Formula	Symmetry	Method	a-axis length [Å]	Unit-cell edge length c [Å]	Theoretical density [g/cm³]	⟨d_NN⟩ [Å]	Shortest bond length from In to its first coordination sphere [Å]	First-shell In bond distance (max.) [Å]
Au2In4Sn	I4mm, No. 107	r²SCAN	3.301	29.96	9.886	3.028	2.973	3.750